First-principles data

anti-La2O3-type magnesium nitride, -1.5% (11-20) biaxial strain
functional: TM
average volume per atom: 11.2 Å^3/atom